First-principles data

According to PET-OMAD-S+D3(BJ) (machine-learned potential), Bi2Sb2Se3Te3 (space group Pm) (+4.5% shear strain between [100] and [010]) has an energy relative to the unstrained structure of 4.643 meV atom⁻¹ and a shear stress τ of 1.159 GPa.
According to GGA-PBE, trigonal AgPd (space group P3m1) (under biaxial strain of +2.4% in the (11-20) plane) has a perpendicular strain ε_⊥ along the (11-20) normal of -1.921 %.
According to LDA, GaAlNP (space group P3m1) (remark: without LO-TO splitting) has a highest-frequency Γ mode without LO–TO splitting of 671 cm-1.
At the LDA (VWN) level, cubic niobium mononitride shows an electronic DOS in a window of about ±0.2 eV centered on the Fermi energy of 0.481 states/eV per atom.